Calculated properties

According to r2SCAN meta-GGA, an O atom (bonded to 1 Ga and 2 Zn; 3.01 Å from the defect) at an O vacancy holding two H (charge 0; as two H on metals; the missing O was bonded to 1 Ga and 2 Zn; nearest metals Zn at 1.7 Å, Ga at 2.2 Å, Zn at 2.6 Å, Zn at 3.3 Å and Ga at 3.7 Å) in underdense amorphous InGaZnO4 of density 5.53 g/cm³ (remark: such values missed their lab check; a learned potential made the glass; includes a lasting rearrangement of the glass) has a ¹⁷O quadrupole coupling C_Q (eQV_zz/h) of 5.15 MHz and a η (EFG) of 0.36.